DFT results

| crystal | symmetry | case | functional | result | measured |
|---|---|---|---|---|---|
| Ni₅Al₄Se₁₂ | P2/m | - | r2SCAN+rVV10 | calculated density 5.20 g cm⁻³; cohesion energy 4.04 eV atom⁻¹; DOS at EF 0.155 per eV per atom | - |
| Ni₄RhGaAl₄ | R3m | - | HSE06+D3 | calculated density 7.38 g cm⁻³; formation energy with respect to competing phases 30 meV per atom | - |
| CuInMo₂O₈ | P-1 | - | DFT-r2SCAN | calculated density 4.20 g cm⁻³; formation energy with respect to competing phases 41 meV per atom; cohesion energy 5.16 eV atom⁻¹ | - |
| SbBr3 | R-3 | - | r2SCAN+rVV10 | calculated density 4.26 g cm⁻³; formation energy with respect to competing phases 19 meV per atom; cohesion energy 2.46 eV atom⁻¹ | SbBr3 (phase not stated): density = 4.35 g/cm³ (298 K), cohesive energy = 2.25 eV per atom (heats of formation) |
| CoNi₄Sb₄Te | Cmcm | - | DFT-r2SCAN | calculated density 8.66 g cm⁻³; formation energy with respect to competing phases 36 meV per atom; cohesion energy 3.78 eV atom⁻¹; DOS at EF 0.48 per eV per atom | - |
| Mo4CrAs4 | I4/m | - | DFT-PBEsol | calculated density 8.45 g cm⁻³; formation energy with respect to competing phases 16 meV per atom; DOS at EF 0.71 per eV per atom | - |
| SnVO₄ | Cmmm | - | r2SCAN+rVV10 | calculated density 5.96 g cm⁻³; formation energy with respect to competing phases 36 meV per atom; cohesion energy 5.58 eV atom⁻¹ | - |
| Pb9Nb5Se19 | Amm2 | no spin | r2SCAN+rVV10 | calculated density 7.62 g cm⁻³; cohesion energy 4.21 eV atom⁻¹; DOS at EF 0.478 per eV per atom | - |
| NiSi₂B₂₉As₃₁ | Cm | - | DFT-r2SCAN | calculated density 5.19 g cm⁻³; cohesion energy 4.56 eV atom⁻¹ | - |
| Ti₄Al₂Bi | I4/mmm | - | DFT-r2SCAN | calculated density 6.02 g cm⁻³; formation energy with respect to competing phases 23 meV per atom; cohesion energy 4.37 eV atom⁻¹; DOS at EF 0.73 per eV per atom | - |
| BaTa₅Ru₄ | P4/nmm | - | DFT-r2SCAN | calculated density 11.14 g cm⁻³; formation energy with respect to competing phases 133 meV per atom; cohesion energy 6.93 eV atom⁻¹; DOS at EF 0.46 per eV per atom | - |
| Ni₃Te | I4/mmm | - | DFT-r2SCAN | calculated density 7.70 g cm⁻³; formation energy with respect to competing phases 52 meV per atom; cohesion energy 4.11 eV atom⁻¹; DOS at EF 1.11 per eV per atom | - |
| CuScTi₂S₆ | P1 | - | DFT-r2SCAN | calculated density 3.37 g cm⁻³; formation energy with respect to competing phases 32 meV per atom; cohesion energy 4.99 eV atom⁻¹ | - |
| TlBa₂F₇ | R-3 | - | DFT-r2SCAN | calculated density 6.01 g cm⁻³; formation energy with respect to competing phases 38 meV per atom; cohesion energy 4.57 eV atom⁻¹ | - |
| ZnGe₃O₇ | P-1 | - | DFT-r2SCAN | calculated density 6.23 g cm⁻³; cohesion energy 4.72 eV atom⁻¹ | - |
| Pb₂InTe₂Br | P2₁/m | - | r2SCAN+rVV10 | calculated density 7.23 g cm⁻³; formation energy with respect to competing phases 17 meV per atom; cohesion energy 3.12 eV atom⁻¹ | - |